Zr2W3N5 (space group P-6m2) by r2SCAN meta-GGA => electronic DOS in a window of about ±0.2 eV centered on the Fermi energy 0.253 states/eV per atom
BeCdSi$_{2}$Bi$_{4}$ (space group I-4) by r²SCAN+SOC => electronic DOS in a window of about ±0.2 eV centered on the Fermi energy 0.067 states/eV per atom
SiGe$_{4}$C (space group P3m1), under an applied pressure of 1.5 GPa by DFT-LDA => electronic DOS in a window of about ±0.2 eV centered on the Fermi energy 0.077 states/eV per atom
ScZrNi$_{4}$Al$_{2}$ (space group P-6m2) by WC => electronic DOS in a window of about ±0.2 eV centered on the Fermi energy 0.745 states/eV per atom
ZrHf$_{2}$CuN (space group P4/mmm) by mBEEF => electronic DOS in a window of about ±0.2 eV centered on the Fermi energy 0.434 states/eV per atom
LiCo2Si (space group Fm-3m), on the lattice of LiRh2Si by r2SCAN meta-GGA => electronic DOS in a window of about ±0.2 eV centered on the Fermi energy 0.498 states/eV per atom, mean Fermi speed 4.506 10⁵ m/s, largest local magnetic moment (spin contribution) 0.000 μB
W$_{2}$CuAl (space group Pmmm) by HSE06 hybrid DFT => electronic DOS in a window of about ±0.2 eV centered on the Fermi energy 0.400 states/eV per atom
VZn$_{3}$Ga$_{3}$ (space group R-3m) by r2SCAN meta-GGA => electronic DOS in a window of about ±0.2 eV centered on the Fermi energy 0.249 states/eV per atom
HfRu$_{4}$Pt (space group F-43m), cell parameters taken from HfCo$_{4}$Pt by r2SCAN meta-GGA => electronic DOS in a window of about ±0.2 eV centered on the Fermi energy 1.109 states/eV per atom
TiIrCu$_{2}$ (space group P4/nmm) by LDA (VWN) => electronic DOS in a window of about ±0.2 eV centered on the Fermi energy 0.620 states/eV per atom
Ag$_{5}$H$_{3}$F$_{2}$ (space group C2/m) by r²SCAN+SOC => electronic DOS in a window of about ±0.2 eV centered on the Fermi energy 0.093 states/eV per atom
Ti$_{2}$ZrVGe$_{2}$ (space group P-4m2), (001) in-plane biaxial strain of -1.5% by r²SCAN+rVV10 => electronic DOS in a window of about ±0.2 eV centered on the Fermi energy 0.820 states/eV per atom